DFT results

Q: What does DFT-r2SCAN give for Fe₃Ni (P4/mmm)?
A: The density is 8.131 g/cm3, the mean distance to the closest neighbouring atom is 2.467 angstrom, the unit-cell parameter a is 3.987 angstrom, the lattice constant c is 2.907 angstrom and the closest interatomic contact involving nickel is 2.467 angstrom.

Q: What does DFT-r2SCAN give for MoCr3Al2C2 (P3m1)?
A: The density is 5.951 g/cm3, the mean distance to the closest neighbouring atom is 2.149 angstrom, the unit-cell parameter a is 2.875 angstrom, the lattice constant c is 12.86 angstrom and the average of the 3 shortest interatomic distances from the Mo site is 2.106 angstrom.

Task: estimate the DFT-HSE06 result for In₂O (Fd3̄m).
Answer: density 2.265 g/cm3, mean distance to the closest neighbouring atom 2.445 angstrom, unit-cell parameter a 11.29 angstrom and average of the 2 shortest interatomic distances from the In site 2.445 angstrom
Experimentally, In2O (phase not stated) has a density of 6.99 g/cm³.

Q: What does DFT-PBEsol give for PtFe₂Ni₅ (Cmmm)?
A: The density is 11.02 g/cm3, the mean distance to the closest neighbouring atom is 2.475 angstrom, the unit-cell parameter a is 5.044 angstrom, the lattice parameter b is 7.088 angstrom, the lattice constant c is 5.058 angstrom and the average of the 12 shortest interatomic distances from the Pt site is 2.534 angstrom.

Task: estimate the DFT-r2SCAN result for Ni₂CuIn (P4/mmm).
Answer: density 9.476 g/cm3, mean distance to the closest neighbouring atom 2.605 angstrom, unit-cell parameter a 3.830 angstrom, lattice constant c 3.533 angstrom and average of the 12 shortest interatomic distances from the In site 2.640 angstrom

Q: What does DFT-PBEsol give for Ti2V2C3 (R3m)?
A: The density is 5.340 g/cm3, the mean distance to the closest neighbouring atom is 2.039 angstrom, the unit-cell parameter a is 2.988 angstrom, the lattice constant c is 28.19 angstrom and the mean first-shell distance ⟨R⟩ for the V site is 2.045 angstrom.

Q: What does DFT-r2SCAN give for W₂CoNiAl₄ (P4mm)?
A: The density is 9.199 g/cm3, the mean distance to the closest neighbouring atom is 2.560 angstrom, the unit-cell parameter a is 2.740 angstrom, the lattice constant c is 14.26 angstrom and the average of the 14 shortest interatomic distances from the W site is 2.928 angstrom.

Q: What does DFT-HSE06 give for ZnGeP2 (Aem2)?
A: The density is 4.119 g/cm3, the mean distance to the closest neighbouring atom is 2.314 angstrom, the unit-cell parameter a is 7.731 angstrom, the lattice parameter b is 7.721 angstrom and the lattice constant c is 10.80 angstrom.
When ZnGeP2 (chalcopyrite, I-42d) is measured, the density is 4.17 g/cm³.

Task: estimate the DFT-HSE06 result for Bi₃SbTe₃ (P2₁/m).
Answer: density 7.208 g/cm3, mean distance to the closest neighbouring atom 2.956 angstrom, unit-cell parameter a 9.221 angstrom, lattice parameter b 4.420 angstrom, lattice constant c 12.84 angstrom and cell angle beta (conventional cell) 95.03 deg

Task: estimate the DFT-HSE06 result for ordered PbSe₀.₅Te₀.₅ (R3̄m).
Answer: density 8.096 g/cm3 and mean distance to the closest neighbouring atom 3.137 angstrom

Q: What does DFT-PBEsol give for MnPd₂Co (I4/mmm)?
A: The density is 10.16 g/cm3, the mean distance to the closest neighbouring atom is 2.650 angstrom, the unit-cell parameter a is 3.801 angstrom, the lattice constant c is 7.390 angstrom and the average of the 12 shortest interatomic distances from the Pd site is 2.663 angstrom.

Task: estimate the DFT-PBEsol result for ordered In₀.₈₇₅Al₀.₁₂₅As (Pmmm).
Answer: density 6.710 g/cm3, mean distance to the closest neighbouring atom 2.776 angstrom, unit-cell parameter a 3.875 angstrom, lattice parameter b 5.642 angstrom, lattice constant c 16.18 angstrom and average of the 8 shortest interatomic distances from the As site 3.067 angstrom

Q: What does DFT-PBEsol give for LiPbCoH₆ (P3m1)?
A: The density is 5.498 g/cm3, the mean distance to the closest neighbouring atom is 1.661 angstrom, the unit-cell parameter a is 4.504 angstrom, the lattice constant c is 4.799 angstrom and the average of the 9 shortest interatomic distances from the Li site is 2.165 angstrom.

Q: What does DFT-PBEsol give for CoCrSb (Pnma)?
A: The density is 8.802 g/cm3, the mean distance to the closest neighbouring atom is 2.500 angstrom, the unit-cell parameter a is 5.342 angstrom, the lattice parameter b is 3.599 angstrom, the lattice constant c is 9.134 angstrom and the average of the 15 shortest interatomic distances from the Co site is 2.952 angstrom.

Q: What does DFT-PBEsol give for Zr2S2SeTe (P21/m)?
A: The density is 4.862 g/cm3, the mean distance to the closest neighbouring atom is 2.614 angstrom, the unit-cell parameter a is 6.497 angstrom, the lattice parameter b is 3.711 angstrom, the lattice constant c is 12.88 angstrom and the cell angle beta (conventional cell) is 94.78 deg.

Task: estimate the DFT-r2SCAN result for In₅GaP₄Sb₂ (Pmm2).
Answer: density 5.069 g/cm3, mean distance to the closest neighbouring atom 2.595 angstrom, unit-cell parameter a 4.273 angstrom, lattice parameter b 4.274 angstrom, lattice constant c 18.14 angstrom and average of the 4 shortest interatomic distances from the P site 2.548 angstrom